Calculated properties

formula & space group & system & functional & avg. 1NN radial relaxation around the defect (+ outward, − inward) [Å] & maximum host-atom displacement [Å] \\
\hline
Y$_3$Sc$_4$InN$_8$ & Pm, no. 6 & neutral vacancy on the Y sublattice (V$_\text{Y}$) (site 3 of 3), 32-atom simulation cell & DFT-PBE & 0.117 & 0.152 \\